First-principles data

At the GGA-PBEsol level, WCaBa₂O₆ in #87 (biaxially strained by +2.4% in the (110) plane) shows a static dielectric constant of 31.4. At the PBE+D3(BJ) level, MoW3S8 in R3m (-0.75% biaxial strain in the (0001) plane) shows a static dielectric constant of 12.1. At the GGA-PBEsol level, SiC in P3m1 (+3% uniaxial strain along [0001], other dimensions held) shows a static dielectric constant of 10.7. As measured, unstrained SiC (4H, P63mc) has a static permittivity of 9.7 (300 K). According to GGA-PBEsol, Zn₃CaO₄ in #160 (remark: doubtful) has a static dielectric constant of 10.1. At the PBE+D3(BJ) level, HgO in P3221 (-0.75% uniaxial strain along [1-100]) (remark: doubtful) shows a static dielectric constant of 12.3. In the lab, unstrained HgO (Pnma) shows a static permittivity of 12.6 (298 K, red form, at 100 kHz). At the r2SCAN meta-GGA level, TaAgS₃ in #161 (remark: doubtful) shows a static dielectric constant of 28.8. According to PBE+D3(BJ), SiPCl in #46 has a static dielectric constant of 25.4. According to GGA-PBEsol, TiZrBa₂O₆ in #99 (biaxially strained by -3% in the (001) plane) has a static dielectric constant of 33.3. At the GGA-PBE level, 2H-AlN (biaxially strained by -0.8% in the (101̄0) plane) shows a static dielectric constant of 8.7. In the lab, unstrained AlN (P63mc) shows a static permittivity of 8.8 (298 K). At the GGA-PBE level, ordered AlP₀.₅As₀.₅ in #115 (+5.4% shear deformation between [100] and [001]) (remark: doubtful) shows a static dielectric constant of 11.1. According to GGA-PBE, anatase TiO2 in I41/amd (+0.5% uniaxial strain along [110]) has a static dielectric constant of 61.9. In the lab, unstrained TiO2 (anatase, I41/amd) shows a static permittivity of 31. At the GGA-PBEsol level, SnO₂ in #136 (in the unit cell of TiO₂) shows a static dielectric constant of 12.6. When unstrained SnO2 (P42/mnm) is measured, the static permittivity is 9 (ceramic). According to GGA-PBEsol, trigonal NbLiO₃ has a static dielectric constant of 38.3. In experiments on it, the static permittivity is 28 (single crystal, 298 K, component along modulating field). According to PBE+D3(BJ), Mg₂PI in #160 (in the unit cell of Mg₂AsI) (remark: doubtful) has a static dielectric constant of 9.5. According to GGA-PBE, cubic BaCl2 in Fm-3m has a static dielectric constant of 8.4. Experimentally, BaCl2 (Pnma) has a static permittivity of 9.81 (298 K). According to GGA-PBEsol, BN in #216 (pressure: 3 GPa) has a static dielectric constant of 6.9. Measurements on BN (zincblende, F-43m) at ambient pressure find a static permittivity of 7.1. At the GGA-PBEsol level, rocksalt LiBr shows a static dielectric constant of 12.4. Experiment gives it a static permittivity of 13.25. According to GGA-PBEsol, zincblende CdTe (uniaxial [111] strain of +1%) (remark: doubtful) has a static dielectric constant of 12.5. Measurements on unstrained CdTe (zincblende, F-43m) find a static permittivity of 10.2 (300 K). At the PBE+D3(BJ) level, WSSe in #164 (+3% shear deformation between [11̄00] and [112̄0]) shows a static dielectric constant of 12.6. At the GGA-PBEsol level, GaP in #166 (remark: doubtful) shows a static dielectric constant of 13.8. In the lab, GaP (zincblende, F-43m) shows a static permittivity of 11.1 (300 K). According to r2SCAN meta-GGA, MgZnO2 in R-3m (+3% uniaxial strain along [11-20], other dimensions held) has a static dielectric constant of 18.6. At the GGA-PBEsol level, TiSnBa₂O₆ in #139 (in the unit cell of Pb₂SnTiO₆) shows a static dielectric constant of 27.7. According to r2SCAN meta-GGA, ordered Ga₀.₁₂₅Al₀.₈₇₅P in #6 (uniaxial [010] strain of -2%) has a static dielectric constant of 9.8. According to GGA-PBE, hexagonal CdS (pressure: 1 GPa) (remark: doubtful) has a static dielectric constant of 9.8. Experimentally, CdS (P63mc) at ambient pressure has a static permittivity of 9.53 (compressional-mode transducer orientation).